Ni2SSe3 (C2/m, #12), ordered C2/m structure with 33% unlike-atom pairs
functional: MACE-MPA-0 (machine-learned potential)
remark: doubtful: it includes the strain energy of another functional's geometry
E − E(C2/m order, 42% unlike pairs): -0.889 meV per atom

Pb3SnS4 (Cmmm)
functional: SOGGA
E − E(C2/m order, 42% unlike pairs): 0.976 meV per atom